DFT results

| Compound | Space group | Case | Theory | Remark | Result |
|---|---|---|---|---|---|
| monoclinic HfO2 | P21/c | Si on Hf's site next to Sr on Hf's site, charge -1, spin 1/2, about C1 symmetry | r2SCAN on HSE06 geometries | this charge is never the stable one | net spin on all the Hf atoms -0.02 electrons; net spin on all the O atoms 1.02 electrons; net spin on all the Si atoms 0.00 electrons; net spin on all the Sr atoms 0.01 electrons |
| amorphous SiO2 with a surface OH density of 4.1 nm⁻² | - | band of the O-H stretch of weakly hydrogen-bonded OH bonded to Si (one mode per cell) at the reacting site before the step O-H* + (O)2Hf(C5H5)(NMe2)* → (O)3Hf(C5H5)* + HNMe2 (earlier: HfCp(NMe2)3 binds at O-H and loses NMe2 as HNMe2, then the grafted group loses NMe2 as HNMe2 to another O-H), simulation cell of 1.5 nm² | r2SCAN+rVV10 | such values missed their lab check in r2SCAN+rVV10; one small patch, and a learned potential made the glass | harmonic wavenumber 3761 cm-1; harmonic wavenumber with D in place of H 2738 cm-1 |
| free-standing (100) slab of tetragonal (P42/nmc) ZrO2 with 8 cation layers | - | orientation given for a 3.6 × 3.6 × 5.2 Å bulk cell, top and bottom each with 2 × (O exchanged for 2 F) per 37 Å² | one-shot HSE06 on r2SCAN+rVV10 orbitals and geometries | not checked against measurements; it may have no barrier to the lower form; only metastable | surface energy (mean of both faces, relative to the crystal and free HF and H2O at 0 K) -0.48 J/m2; energy relative to the bulk monoclinic (P21/c) phase and free HF and H2O at 0 K -44.5 meV per cation |
| near-interface H interstitial at coherently strained In0.5Ga0.5P on GaAs(001) | - | 4.2 Å into the GaAs from interface 1, bonded to 1 As + 1 Ga at charge +1, bonded to 1 Ga at charge -1, Fermi level at the VBM of GaAs, against H2 molecules | DFT (r2SCAN) | one site in one model; not checked against measurements | formation energy (charge +1) 0.98 eV; formation energy (charge 0) 1.91 eV |
| silicon (100)-(2×1) surface with one NH2 group and one hydrogen atom per dimer and the groups lined up on one side of the row | - | band of the Hf-N stretch of NH bonded to Hf and Si (one mode per cell) at the reacting site after the step N-H* + HfCl4 → N-HfCl3* + HCl, simulation cell of 1.2 nm² | DFT (PBEsol) | the product may have lower forms | mean length of the stretching bonds 1.999 Å |